DFT results

PET-OMat-S (machine-learned potential) gives CoNi2Sn2S2 [C2/m] a vt (polycrystal) of 2.350 km s⁻¹ and a Debye temperature ΘD from the average sound velocity of 307.7 K.
Stillinger-Weber (force field) gives monoclinic Zn2CdHg3Te6 [Cm, no. 8] a vt (polycrystal) of 1.572 km s⁻¹ and a Debye temperature ΘD from the average sound velocity of 165.6 K.